DFT results

[DFT (r2SCAN)] hexagonal O₃Y₂ (P-3m1), +1.8% shear deformation between [0001] and [11-20]: mean nearest-neighbor separation = 2.264 Å, shortest Y–neighbor distance in the first coordination shell = 2.196 Å, longest Y–X distance (X = first-shell neighbor) = 2.593 Å
[N12] BiGeV (I4mm): mean density of states in a window of roughly ±0.2 eV centred on E_F = 0.861 states/eV per atom, avg. Fermi velocity v_F = 3.595 10⁵ m/s, VRH shear modulus G = 50.03 GPa, Young's modulus (Voigt–Reuss–Hill average) = 126.6 GPa, C11 = 178.1 GPa, C12 = 94.39 GPa
[PBEsol0] CdINaTe (R3m): calculated E_gap = 2.61 eV
[r²SCAN+rVV10] SnWS2Te2 (P3m1): cell volume per atom = 25.3 Å³/atom